{"compound": "NiSi3P4", "space_group": "I-42m, no. 121", "system": "biaxial ε∥ = -4.5%, (001) plane", "method": "PET-OMat-S+D3(BJ) (machine-learned potential)", "energy relative to the unstrained structure [meV atom⁻¹]": 31.81, "average in-plane normal stress (+ tensile, − compressive) [GPa]": -6.942}
{"compound": "C", "space_group": "R-3m", "system": "-3% biaxial strain in the (0001) plane", "method": "GFN1-xTB (tight binding)", "energy relative to the unstrained structure [meV atom⁻¹]": 78.85, "average in-plane normal stress (+ tensile, − compressive) [GPa]": -52.28}
{"compound": "rock-salt strontium sulfide", "space_group": "Fm-3m, no. 225", "system": "+3.6% strain applied along the [111] axis", "method": "PET-OMAD-S (machine-learned potential)", "energy relative to the unstrained structure [meV atom⁻¹]": 6.771, "uniaxial tensile stress (negative in compression) [GPa]": 2.365}
{"compound": "ordered In0.5Al0.5P", "space_group": "P-4m2, no. 115", "system": "+0.8% strain applied along the [110] axis", "method": "PBE", "energy relative to the unstrained structure [meV atom⁻¹]": 0.293, "uniaxial tensile stress (negative in compression) [GPa]": 0.571}
{"compound": "NaInSe2", "space_group": "R-3m", "system": "+3.6% biaxial strain in the (0001) plane, other dimensions held", "method": "PBE", "energy relative to the unstrained structure [meV atom⁻¹]": 19.85, "average in-plane normal stress (+ tensile, − compressive) [GPa]": 3.212}
{"compound": "zinc-blende silicon carbide", "system": "-1% strain applied along the [110] axis", "method": "PET-OMat-S (machine-learned potential)", "energy relative to the unstrained structure [meV atom⁻¹]": 1.591, "uniaxial tensile stress (negative in compression) [GPa]": -4.769}
{"compound": "low quartz (silica)", "system": "biaxial ε∥ = -1.5%, (0001) plane", "method": "PBEsol", "energy relative to the unstrained structure [meV atom⁻¹]": 1.974, "average in-plane normal stress (+ tensile, − compressive) [GPa]": -1.242}
{"compound": "AlBNP", "space_group": "R3m", "system": "+1.5% shear strain between [1-100] and [0001]", "method": "PET-MAD-S 1.6+D3(BJ) (machine-learned potential)", "energy relative to the unstrained structure [meV atom⁻¹]": 0.637, "shear stress τ [GPa]": 1.261}
{"compound": "B2NP", "space_group": "Amm2", "system": "-3% uniaxial strain along [100]", "method": "r2SCAN+rVV10", "energy relative to the unstrained structure [meV atom⁻¹]": 14.74, "uniaxial tensile stress (negative in compression) [GPa]": -15.10}
{"compound": "AlBNAs", "space_group": "R3m, no. 160", "system": "biaxial ε∥ = -2%, (0001) plane", "method": "PET-OMat-S (machine-learned potential)", "energy relative to the unstrained structure [meV atom⁻¹]": 11.91, "average in-plane normal stress (+ tensile, − compressive) [GPa]": -7.789}
{"compound": "hexagonal lithium phosphide", "space_group": "P63/mmc, no. 194", "system": "biaxial ε∥ = +2%, (0001) plane", "method": "PET-OMat-S (machine-learned potential)", "energy relative to the unstrained structure [meV atom⁻¹]": 4.139, "average in-plane normal stress (+ tensile, − compressive) [GPa]": 2.165}
{"compound": "zinc-blende gallium arsenide", "system": "biaxial ε∥ = -1.2%, (001) plane", "method": "GFN1-xTB (tight binding)", "energy relative to the unstrained structure [meV atom⁻¹]": 1.936, "average in-plane normal stress (+ tensile, − compressive) [GPa]": -1.081}
{"compound": "ordered Ga0.5Al0.5N", "space_group": "R-3m, no. 166", "system": "uniaxial ε_[0001] = +1.6%, ε⊥ = 0", "method": "PET-MAD-S 1.6 (machine-learned potential)", "energy relative to the unstrained structure [meV atom⁻¹]": 4.252, "uniaxial tensile stress (negative in compression) [GPa]": 9.655}
{"compound": "CuAu-I Ga0.5Al0.5As", "system": "-2.4% strain applied along the [001] axis", "method": "PBE+D3(BJ)", "energy relative to the unstrained structure [meV atom⁻¹]": 3.017, "uniaxial tensile stress (negative in compression) [GPa]": -1.701}
{"compound": "Al2GaP2Sb", "space_group": "P3m1, no. 156", "system": "+3% strain applied along the [0001] axis", "method": "PET-OMat-S (machine-learned potential)", "energy relative to the unstrained structure [meV atom⁻¹]": 7.888, "uniaxial tensile stress (negative in compression) [GPa]": 3.463}
{"compound": "ZnBeS2", "space_group": "R3m, no. 160", "system": "+1% strain applied along the [0001] axis", "method": "PET-MAD-S 1.6 (machine-learned potential)", "energy relative to the unstrained structure [meV atom⁻¹]": 0.841, "uniaxial tensile stress (negative in compression) [GPa]": 1.597}